We ran transition-state theory on ωB97M-V//r²SCAN+rVV10 on the reaction O-H* + Ru(tmm)(CO)3 → O-Ru(CO)3(tmm·H)* (Ru(tmm)(CO)3 = tricarbonyl(trimethylenemethane)ruthenium) at a full inhibitor layer of (dimethylamino)dimethyl(octyl)silane (bound by SiMe2(nOct)(NMe2) + H* → SiC10H23* + C2H7N; 2.8 per nm²), less one molecule per cell, on amorphous SiO2 with 4.1 OH per nm² (1.45 nm² cell, gas at 10 Pa) (remark: not checked against measurements; one patch of a glass that a learned potential made; the reference layer relaxed to a lower form; the slab has a lower form; with estimated vibrations) and found that its Arrhenius activation energy E_a with the adsorbed state as initial state, T = 250 °C is 1.62 eV, its base-10 logarithm of the unimolecular rate constant from the adsorbed state in s⁻¹ at 250 °C is -3.6, its log10(k_−1/s⁻¹) for the reverse step at 250 °C is -0.2 and its log10 of the forward rate per site in s⁻¹ at 250 °C, ignoring the reverse reaction is -10.6.
We ran r²SCAN+rVV10 on the reaction [C6H6N]* + MoO2Cl2 → Cl* + [C6H6N]MoO2Cl at a full inhibitor layer of aniline (bound by aniline → C6H6N* + ½ H2; 3.7 per nm²) on Cu(110) (clean surface) (1.08 nm² supercell) (remark: not checked against measurements) and found that its reaction energy from the separated reactants to the separated products is -0.27 eV.
We ran transition-state theory on optB88-vdW//r²SCAN+rVV10 on the reaction [C6H5N]H* + HfCl4 → [C6H5N]HfCl3* + HCl at a full inhibitor layer of aniline (bound by aniline → C6H6N* + H*; 1.7 per nm²), less one molecule per cell, on HfO2 (amorphous, bare surface) (surface cell area 1.19 nm², p = 10 Pa) (remark: not checked against measurements; from a constrained structure, not a true saddle; one patch of a glass that a learned potential made; the reference layer relaxed to a lower form; the true top may be higher; with estimated vibrations) and found that its log₁₀ of the net reaction rate per surface site (s⁻¹) at 150 °C, side reactions ignored is -8.2, its log₁₀ of the net reaction rate per surface site (s⁻¹) at 250 °C, side reactions ignored is -4.2 and its log₁₀ of the net reaction rate per surface site (s⁻¹) at 350 °C, side reactions ignored is -1.4.
When the reaction MoCl5 → MoCl4* + Cl* at a full inhibitor layer of butanal (bound by butanal → C4H7O* + ½ H2; 4.0 per nm²), less one molecule per cell, on W(110) (clean surface) (surface cell area 1.48 nm², p = 10 Pa) is calculated with transition-state theory on r²SCAN+rVV10 (remark: not checked against measurements; other bonds change too; the inhibitors move aside, over an unknown barrier; with estimated vibrations), the Arrhenius activation energy E_a with the adsorbed state as initial state, T = 400 °C is 0.84 eV, the log10 of the pre-exponential factor for the reaction from the adsorbed state in s⁻¹ at 400 °C is 13.2, the base-10 logarithm of the unimolecular rate constant from the adsorbed state in s⁻¹ at 400 °C is 6.9, the log10(k_−1/s⁻¹) for the reverse step at 400 °C is 12.4 and the log10 of the forward rate per site in s⁻¹ at 400 °C, ignoring the reverse reaction is 4.1.
We ran transition-state theory on rev-vdW-DF2//r²SCAN+rVV10 on bis(ethylcyclopentadienyl)ruthenium adsorbed on a full inhibitor layer of phenol (bound by phenol → C6H5O* + ½ H2; 2.5 per nm²) on Ru(0001) (clean surface) (1.57 nm² supercell) (remark: not checked against measurements; with estimated vibrations) and found that its Arrhenius activation energy for molecular desorption (250 °C) is 0.72 eV, its log10 of the rate constant for non-dissociative desorption in s⁻¹ at 150 °C is 9.7, its log10 of the rate constant for non-dissociative desorption in s⁻¹ at 250 °C is 11.3 and its log10 of the rate constant for non-dissociative desorption in s⁻¹ at 350 °C is 12.4.
We ran transition-state theory on rev-vdW-DF2//r²SCAN+rVV10 on the reaction MoOCl4 → MoOCl3* + Cl* on clean TiC (100) facet (surface cell area 1.21 nm², p = 10 Pa) (remark: this method missed its lab check on sticking probabilities; the product can fall back, so it assumes a further step that takes 1 s) and found that its log₁₀ of the net reaction rate per surface site (s⁻¹) at 150 °C, side reactions ignored is 1.7, its log₁₀ of the net reaction rate per surface site (s⁻¹) at 250 °C, side reactions ignored is 1.4, its log₁₀ of the net reaction rate per surface site (s⁻¹) at 350 °C, side reactions ignored is 1.2 and its log₁₀ of the net reaction rate per surface site (s⁻¹) at 450 °C, side reactions ignored is 1.0.
When the reaction NiCp2 → C10H9Ni* + H* (by C-H scission, with the H going to the surface's N; NiCp2 = bis(cyclopentadienyl)nickel) on clean TiN (100) facet (1.16 nm² supercell) is calculated with r²SCAN+rVV10, the length of the H-N bond created by the reaction, measured in the product is 1.04 Å.
We ran optB88-vdW//r²SCAN+rVV10 on the reaction MoCl5 → MoCl5* (between the inhibitors) at a full inhibitor layer of butanal (bound by butanal → C4H7O* + ½ H2; 6.1 per nm²), less one molecule per cell, on Co(0001) (clean surface) (1.47 nm² supercell) (remark: not checked against measurements; the inhibitors move aside, over an unknown barrier; the reference layer relaxed to a lower form; the top may be a constrained point on the way into the layer) and found that its E_TS − E(separated reactants) is -0.77 eV.
When MoCl5 adsorbed on NH2/H-terminated Si(100)-(2×1) (one of each per dimer, all NH2 on the same side of the dimer row) (1.18 nm² supercell) is calculated with r²SCAN+rVV10 (remark: not checked against measurements; includes a rearrangement of the surface; the adsorbed molecule has a nearly broken bond), the adsorption energy for molecular (undissociated) adsorption, negative if favourable is -2.34 eV.
When the reaction GeCl4 → GeCl3* + Cl* (opening one of the surface's Si-Ge bonds) on Si0.5Ge0.5(100)-2×1 surface with one chlorine atom bonded to each end of every dimer (1.22 nm² supercell) is calculated with optB88-vdW//r²SCAN+rVV10 (remark: not checked against measurements; one random arrangement of the alloy), the ΔE, separated reactants → adsorbed products is 0.48 eV.
We ran optB88-vdW//r²SCAN+rVV10 on the reaction Si-H* + Hf(MeCp)2Me(OMe) → Si-OMe* + HfH(MeCp)2Me (Hf(MeCp)2Me(OMe) = methoxo(methyl)bis(methylcyclopentadienyl)hafnium) on 4H-SiC(0001), with one H on each top Si atom (0.98 nm² cell) (remark: not checked against measurements; on the hexagonally stacked one of this polytype's two terraces) and found that its ΔE, separated reactants → adsorbed products is -0.37 eV, its reaction energy from the separated reactants to the separated products is 0.52 eV and its gaseous product desorption energy is 0.89 eV.
When the reaction O-H* + MoCl5 → O-MoCl4* + HCl at a full inhibitor layer of phenylphosphonic acid (bound by PhPO3H2 + OH* → PC6H6O3* + H2O; 3.6 per nm²), less one molecule per cell, on amorphous Al2O3 film surface with an areal OH density of 7.2/nm² (surface cell area 1.11 nm², p = 10 Pa) is calculated with transition-state theory on r²SCAN+rVV10 (remark: not checked against measurements; one patch of a glass that a learned potential made; the slab has a lower form; with estimated vibrations), the Arrhenius activation energy E_a with the adsorbed state as initial state, T = 400 °C is 1.28 eV, the log10 of the pre-exponential factor for the reaction from the adsorbed state in s⁻¹ at 400 °C is 13.2, the base-10 logarithm of the unimolecular rate constant from the adsorbed state in s⁻¹ at 400 °C is 3.6, the log10(k_−1/s⁻¹) for the reverse step at 400 °C is 12.6 and the log10 of the reaction probability per surface collision at 400 °C is -7.2.
When the reaction O-H* + RuO4 → O-RuO3(OH)* on amorphous InGaZnO4 film surface with an areal OH density of 6.9/nm² (1.16 nm² supercell) is calculated with r²SCAN+rVV10 (remark: one patch of a glass that a learned potential made; the slab has a lower form), the length of the H-O bond created by the reaction, measured in the product is 0.97 Å and the length of the Ru-O bond created by the reaction, measured in the product is 1.91 Å.
When the reaction MoO2Cl2 → MoO2Cl* + Cl* at a full inhibitor layer of butanethiol (bound by BuSH → C4H9S* + ½ H2; 5.0 per nm²), less one molecule per cell, on molybdenum (110) surface with an ordered (2×1) oxygen adlayer in three-fold hollows at half-monolayer coverage (surface cell area 1.82 nm², p = 10 Pa) is calculated with transition-state theory on r²SCAN+rVV10 (remark: not checked against measurements; from a constrained structure, not a true saddle; the product can fall back, so it assumes a further step that takes 1 s; the reference layer relaxed to a lower form; the top may be a constrained point on the way into the layer; with estimated vibrations), the log₁₀ of the net reaction rate per surface site (s⁻¹) at 250 °C, side reactions ignored is -11.8, the log₁₀ of the net reaction rate per surface site (s⁻¹) at 400 °C, side reactions ignored is -12.5 and the log₁₀ of the net reaction rate per surface site (s⁻¹) at 550 °C, side reactions ignored is -12.9.
We ran transition-state theory on r²SCAN+rVV10 (no better than guessing on published processes) on the initial uptake of Mo(CO)6 with no inhibitor on bare TiC(100) surface versus an amorphous SiO2 surface with 4.1 OH per nm² (precursor pressure of 10 Pa) (remark: this method missed its lab check on sticking probabilities; first steps on ideal surfaces, not a film's selectivity; one patch of a glass that a learned potential made; the limits are for a further step that takes 1 s or no time; the slab has a lower form; this approach missed its lab check on selectivity; uptake on TiC(100) may be too low) and found that its lower bound on log₁₀(r_TiC(100)/r_SiO2) at 250 °C is 4.1, its lower bound on log₁₀(r_TiC(100)/r_SiO2) at 350 °C is 0.8, its upper end of the estimated range of log10 of the TiC(100)-to-SiO2 uptake rate ratio at 250 °C is 8.8 and its upper end of the estimated range of log10 of the TiC(100)-to-SiO2 uptake rate ratio at 350 °C is 7.8.
We ran optB88-vdW//r²SCAN+rVV10 on the reaction O-H* + Ru(EtCp)2 → O-Ru(EtCp)* + EtCpH (Ru(EtCp)2 = bis(ethylcyclopentadienyl)ruthenium) on hydroxylated (0001) surface of wurtzite ZnO with 5.6 bridging OH groups per nm² (1.08 nm² supercell) (remark: r2SCAN+rVV10 missed its lab check on barriers; a higher saddle may lie on the way; the polar slab has an unscreened field) and found that its activation energy from the adsorbed state is 1.80 eV and its E_TS − E(separated reactants) is 0.60 eV.